Simulation summary

the study of adsorption in HSE06+D4 (starting from r2SCAN's structures) run on Nb3Ag (C2/m), (0 0 1) slab (remark: on one of two sides that nearly tie) finished: energy change on oxygen adsorption using the HSE06 hybrid functional with Grimme's D4 dispersion = 2.08 eV